Calculations on the etch step *In + *PH + HF(g) + NH3(g) → *In-F + *PH-H + NH3(g) (HF splitting its H-F bond over In and PH, with NH3 as the proton's relay) on InP(100)-(2×2), ending in P dimers with one H each (1.39 nm² surface cell) with r2SCAN+rVV10 yield a length of the newly formed In-F bond in the product of 2.16 angstrom and a length of the newly formed P-H bond in the product of 1.42 angstrom.